First-principles data

| Formula | Symmetry | Case | Method | Remark | Result | experiment |
|---|---|---|---|---|---|---|
| cubic Sc$_6$Al$_2$O (111) | Fm$\bar{3}$m | thickness t = 10.1 Å | DFT (PBEsol) | - | DOS near E$_F$ (about ±0.2 eV) 1.210 states/eV per atom | - |
| orthorhombic TlI$_3$ (thallium triiodide) | Pnma | - | hybrid DFT (HSE06) | - | average volume per atom 43 Å3/atom | - |
| hexagonal Zr$_3$CoNi$_2$Al$_3$ | P$\bar{6}$2m | - | hybrid DFT (HSE06) | - | E$_f$ -0.6 eV per atom | - |
| Sr4CaBi2O2 | P4/mmm | - | hybrid DFT (HSE06) | - | calculated bandgap 1.3 eV | - |
| tetragonal HfAu$_5$Zn$_4$ | P4/mmm | Ga-for-Zn substitution (Ga$_{Zn}$) (site 1 of 2), 1 of 16 replaced | DFT (r2SCAN) | - | DOS near E$_F$ (about ±0.4 eV) 0.363 states/eV per atom | - |
| tetragonal CaRuRhC$_2$ (100) | I$\bar{4}$m2 | thickness t = 14.8 Å | hybrid DFT (HSE06) | - | calculated bandgap 0.0 eV | - |
| trigonal Ba$_3$AlSn$_2$O$_9$ | P$\bar{3}$m1 | neutral missing O atom (v$_{O}$) (next to 2 Sn), 30-atom simulation cell | HSE03+SOC | - | DOS near E$_F$ (about ±0.4 eV) 0.000 states/eV per atom | - |
| akimotoite (magnesium metasilicate) | R$\bar{3}$ | As-for-Si substitution (As$_{Si}$), 1 of 8 replaced | HSE12s | - | calculated width of the largest electronic gap close to E$_F$ 4.047 eV; calculated energy separation between the highest filled and lowest empty states 1.695 eV; net spin magnetic moment per cell 1 μ_B; largest local spin magnetic moment μ$_{spin}$ 0.252 μ_B | undoped MgSiO3 (enstatite, Pbca): band gap = 8.8 eV (300 K, normal-incidence specular reflectance) |
| WTi2VC4 | R3m | (11-20) surface, 7.5 Å film | DFT (PBEsol) | - | DOS near E$_F$ (about ±0.2 eV) 0.410 states/eV per atom | - |
| monoclinic KAl$_2$NbO$_6$ | C2/c | neutral missing Nb atom (v$_{Nb}$), 40-atom simulation cell | hybrid DFT (HSE06) | - | calculated width of the largest electronic gap close to E$_F$ 2.170 eV; calculated energy separation between the highest filled and lowest empty states 0.228 eV; net spin magnetic moment per cell 5 μ_B; largest local spin magnetic moment μ$_{spin}$ 0.943 μ_B | - |
| orthorhombic Cu$_2$SnS$_3$ (dicopper tin trisulfide) | Fdd2 | (010) surface plane, thickness t = 17.1 Å | HISS | - | E$_{vac}$ − E$_{CBM}$ 4.7 eV | - |
| hexagonal Ti$_3$Ir$_2$Ge$_3$ (10$\bar{1}$0) | P$\bar{6}$2m | thickness t = 18.3 Å | r²SCAN+SOC | - | WF 4.6 eV | - |
| hexagonal TiAl$_2$ | P6$_3$/mmc | neutral missing Ti atom (v$_{Ti}$), 36-atom simulation cell | optB88-vdW | - | DOS near E$_F$ (about ±0.4 eV) 0.529 states/eV per atom | - |
| monoclinic ZrCl$_2$I$_2$ | P2/c | S-for-Cl substitution (S$_{Cl}$), 1 of 12 replaced | r²SCAN+D3(BJ) | - | cell parameter a 6.392 Å; unit-cell parameter b 8.977 Å; c-axis lattice parameter 6.258 Å; doped-site bond distance d$_{avg}$, averaged over the 2 nearest neighbours 2.418 Å; lattice volume change on a per-atom basis 0.083 % | - |
| Y2SnN | P63/mmc | - | DFT (r2SCAN) | - | average volume per atom 21 Å3/atom | - |
| orthorhombic BaGa$_2$B$_2$O$_7$ | Cmcm | neutral missing B atom (v$_{B}$), 24-site supercell, all Δμ = 0 relative to the elemental phases | DFT (r2SCAN) | - | energy of formation 11.0 eV | - |
| Hf3NbAg4Ge8 | I4mm | - | PET-OMat-S (machine-learned potential) | - | VRH shear modulus G 44.49 GPa; VRH-averaged elastic modulus E 116.6 GPa; max. Γ phonon freq. (computed cell) 206.3 cm^-1; energy of mixing ΔE$_{mix}$ (reference states: HfAgGe$_2$ and NbAgGe$_2$, both in space group P4/nmm) 5.379 meV atom⁻¹; Poisson's ratio (Voigt–Reuss–Hill average) 0.311; longitudinal acoustic velocity (polycrystalline average) 4.122 km s⁻¹ | - |
| monoclinic AlBiSe | P2$_1$/m | 2D sheet, 1-layer-thick film | HSE06+D3 | - | calculated bandgap 1.7 eV | - |
| PbPo | Fm-3m | neutral Pb vacancy, 32-atom cell, Po-rich | DFT (PBEsol) | - | energy of formation 1.3 eV | - |
| tetragonal La$_2$Os$_4$GaCu$_3$C$_2$ | I4mm | - | r²SCAN+SOC | doubtful: it includes the strain energy of another functional's geometry | E$_f$ -0.1 eV per atom | - |
| orthorhombic SnO (tin monoxide) | P2$_1$2$_1$2$_1$ | (010) surface plane, thickness t = 13.6 Å | hybrid DFT (HSE06) | - | E$_{vac}$ − E$_{CBM}$ 3.3 eV | SnO (P4/nmm): electron affinity = 3.8 eV (printed film about 4 nm thick, UPS) |
| orthorhombic ordered Ge$_{0.75}$Si$_{0.25}$ | Pmm2 | P-for-Ge substitution (P$_{Ge}$) (next to 4 Ge), 1 of 24 replaced | MACE-MPA-0 (machine-learned potential) | - | substitution energy 0.0 eV | - |
| tetragonal YMnAu$_4$ (110) | P4/mmm | thickness t = 5.0 Å | DFT (PBEsol) | - | surface energy 1.0 J/m² | - |
| tetragonal MoCu | P4/mmm | Nb-for-Mo substitution (Nb$_{Mo}$), 1 of 16 replaced | DFT (PBEsol) | - | DOS near E$_F$ (about ±0.4 eV) 0.682 states/eV per atom | - |
| monoclinic In$_6$NP$_3$As$_2$ | Pm | Sn-for-In substitution (Sn$_{In}$) (site 2 of 6), 1 of 12 replaced | hybrid DFT (HSE06) | doubtful: it includes the strain energy of another functional's geometry | substitution energy 0.5 eV | - |
| TiMnO4 | P2/c | (001) surface, 4.9 Å film | DFT (PBEsol) | not the ground state | magnetization M 0.5 μB/atom | - |
| BaGaP2O8 | C2/m, no. 12 | silicon-for-phosphorus substitution, 1 in 6 | hybrid DFT (HSE06) | - | DOS near E$_F$ (about ±0.4 eV) 0.439 states/eV per atom | - |
| D022 VPd$_3$ (100) | I4/mmm | thickness t = 5.7 Å | DFT (PBEsol) | not the ground state | surface energy 2.3 J/m² | - |
| ScGeTe$_3$ | - | 2D sheet | hybrid DFT (HSE06) | - | DOS near E$_F$ (about ±0.4 eV) 0.305 states/eV per atom | - |
| tetragonal CaCoF$_4$ (001) | I4$_1$/a | thickness t = 10.9 Å | hybrid DFT (HSE06) | - | ionization energy 7.5 eV | - |
| orthorhombic Zr$_2$ZnSi (010) | Amm2 | thickness t = 5.7 Å | vdW-DF3-opt2 | - | WF 4.1 eV | - |
| monoclinic YbLu$_3$O$_4$Cl$_4$ | Pm | - | r²SCAN+D3(BJ) | - | average volume per atom 18 Å3/atom | - |